Simulation summary

compound; space group; case; functional; result
Ba2LiAuAs2; No. 187; -; SevenNet-0 (machine-learned potential); volume 27.9 Å³/atom
Cs2PtH4; I4/mmm; -; PET-MAD-S 1.6 (machine-learned potential); volume 24.3 Å³/atom
Nb2Zn; I4/mmm; -; PET-OMat-S (machine-learned potential); incompressibility 145 GPa
ZrOTe; No. 129; -; HSE; computed band gap 1.39 eV
Hg2SnGeP4; No. 82; -; r²SCAN; "mass per unit volume 6.223 g/cm³; mean NN distance 2.421 Å; unit cell dimension a 5.819 Å; cell parameter along the c axis 11.29 Å; mean bond length between the P site and its 4 nearest neighbours 2.498 Å"
Ga2STe2; I41md; -; HSE; volume 34.6 Å³/atom
TaC2; P6/mmm; on the lattice of TaB2; HSEsol; "mean density of states in a window of roughly ±0.2 eV centred on E_F 0.393 states/eV per atom; Fermi-surface average of v_F 9.223 10⁵ m/s"
CsKOsO4; No. 82; -; HSE; computed smallest direct gap 2.918 eV